LuNiAl2(001) surface [Cmcm], 16.9 Å film | BLYP | workfunction: 3.4 eV
Ta5WMo6(001) surface [Immm], 20.3 Å film | GGA-PBEsol | workfunction: 4.7 eV
MgPd3P, (010) film, about 8 Å thick (on the ordered crystal's own axes), with Hg for the outermost Mg | HSE | workfunction: 4.7 eV
Pt [Fm-3m], (110) surface, 9.7 Å film | r²SCAN | workfunction: 5.2 eV [expt.: work function 5.84 eV (single crystal, (110) face, field emission)]